Calculated properties

Crystal; Case; Theory; Remark; Result
5-layer stack of MoS2 in AbA BcB CaC BcB CaC stacking; anion positions in capital letters, lowest atomic plane first; LDA; not checked against measurements; "valence band edge referenced to the upper vacuum level -5.460 eV; conduction band edge with respect to the vacuum level above the slab -4.659 eV"
a 5-layer stack of WSe2 in AbA BcB AbA BcB AbA stacking; sites lettered from the bottom, anions in capitals; rev-vdW-DF2 with spin-orbit coupling; not checked against measurements; "valence band edge Ev at the zone centre relative to the vacuum above the top surface -5.003 eV; layer 1 contribution to the VBM (layers counted from the bottom) 6 %; layer 2 contribution to the VBM (layers counted from the bottom) 27 %; layer 3 contribution to the VBM (layers counted from the bottom) 35 %; layer 4 contribution to the VBM (layers counted from the bottom) 27 %; layer 5 contribution to the VBM (layers counted from the bottom) 6 %"
1L CuInP2S6 (CuInP2S6 structure type); biaxial strain ε = -2%, optimized from a polar starting geometry, P↑; LDA; not checked against measurements; "valence band edge referenced to the upper vacuum level -5.806 eV; conduction band edge with respect to the vacuum level above the slab -3.997 eV"
4-layer MoSe2 nanosheet with AbA–BcB–AbA–BcB interlayer registry; anion positions in capital letters, lowest atomic plane first; HSE06 on r2SCAN+rVV10 geometries; not checked against measurements; "valence band edge Ev at the zone centre relative to the vacuum above the top surface -5.465 eV; layer 1 contribution to the VBM (layers counted from the bottom) 10 %; layer 2 contribution to the VBM (layers counted from the bottom) 44 %; layer 3 contribution to the VBM (layers counted from the bottom) 37 %; layer 4 contribution to the VBM (layers counted from the bottom) 9 %; energy of the conduction band bottom at 0.56 of the Γ-to-K line with the top-side vacuum level set to zero -3.913 eV"